First-principles data

* CaRuPtSi2 in I-4m2, Ga substituting for Si, 1 in 10: PET-OMat-S (machine-learned potential) substitution energy 0.6 eV
* Ca2HfPt7P3 in I-4m2, neutral Pt-site vacancy (V_Pt) (site 1 of 4), relative to the pure elements, supercell of 26 atoms: r2SCAN+D3(BJ)-ATM+SOC (remark: doubtful: it includes the strain energy of another functional's geometry) formation energy 2.1 eV
* NbPd5Ag2 in Fmmm: HSE volume 16 Å³ per atom
* Nb4PdPt3Ge4 in Pm: GGA-PBEsol calculated band gap 0.0 eV
* Co3Ag in P-6m2, Zn substitutional on Ag (Zn_Ag), sublattice concentration 1/9: r2SCAN+rVV10 spin polarisation near the Fermi level -68.12 %
* stannite Cu2CdGeTe4, Tl substitutional on Cd (Tl_Cd), sublattice concentration 1/4: r²SCAN calculated gap between filled and empty levels 0.000 eV
* ordered PtGe0.5Sn0.5 in Pmmn, (100) surface, thickness t = 7.9 Å: PET-OMAD-S (machine-learned potential) surface energy 1.1 J/m²
* FrNiBr3 in P6_3/mmc: DD-RSH-CAM calculated widest gap near the Fermi level 6.088 eV, calculated gap between filled and empty levels 6.088 eV, largest spin moment on one atom 1.828 μB
* Ge5Si4C in Cm, neutral Si interstitial, 30-atom cell: r²SCAN density of states within about 0.4 eV of the Fermi level 0.110 states/eV per atom
* RbFeS2 in C2/m, Te substitutional on S (Te_S) (2-fold site), sublattice concentration 1/20: MS-B86bl net spin moment of the cell 0.000 μB, largest spin moment on one atom 2.934 μB
* ThNiAl in P-62m, (10-10) surface, thickness t = 6.0 Å: MGGAC calculated band gap 0.0 eV
* ordered TaW0.25Mo0.75 in Pmmm: r2SCAN+SOC density of states within about 0.4 eV of the Fermi level 0.769 states/eV per atom